DFT results

Q: What does rev-vdW-DF2 give for MgO10 in P4/mmm?
A: The cell volume per atom is 11 Å³/atom.

Q: What does HSE06 give for Cs6OSe2 in P-3m1?
A: The cell volume per atom is 39 Å³/atom.

Q: What does PBEsol give for Gd2Rh3Al in R-3m (at 5 GPa)?
A: The cell volume per atom is 17 Å³/atom.

Task: estimate the PBEsol result for TaNb2MoC4 in P-1 (P-1 order).
Answer: cell volume per atom 11 Å³/atom

Q: What does r2SCAN+rVV10+SOC give for C10Br8N2 in P21/c?
A: The cell volume per atom is 20 Å³/atom.

Task: estimate the HSE06 result for Zr6CBi in R-3.
Answer: cell volume per atom 21 Å³/atom

Q: What does MACE-MPA-0 (machine-learned potential) give for Hf4C3O in Cmmm?
A: The cell volume per atom is 12 Å³/atom.

Task: estimate the r2SCAN+rVV10 result for In2Se (indium(I) selenide) in P-3m1.
Answer: cell volume per atom 27 Å³/atom

Task: estimate the MS1 result for InGa2BP4 in R3m.
Answer: cell volume per atom 19 Å³/atom

Task: estimate the PBEsol result for ZnGeS3 in R-3 (remark: doubtful: it relaxed to a cell whose proportions differ from the given one's by over 8%).
Answer: cell volume per atom 19 Å³/atom

Task: estimate the EAM (force field) result for Fe3PtNi4 in C2/m (-4.5% biaxial strain in the (010) plane).
Answer: cell volume per atom 11 Å³/atom

Q: What does PET-OMat-S (machine-learned potential) give for Co2Pt5Ni3 in C2/m?
A: The cell volume per atom is 13 Å³/atom.

Q: What does r²SCAN give for Ag2SiSe3 in Cc (at 1.5 GPa)?
A: The cell volume per atom is 23 Å³/atom.

Task: estimate the PET-MAD-S 1.6 (machine-learned potential) result for LiNaBi2S4 in P2/m.
Answer: cell volume per atom 23 Å³/atom

Task: estimate the PBEsol result for V2ZrCo3 in P4/mmm.
Answer: cell volume per atom 13 Å³/atom

Task: estimate the MACE-MPA-0 (machine-learned potential) result for Ca2LuNi7P3 in I-4m2.
Answer: cell volume per atom 15 Å³/atom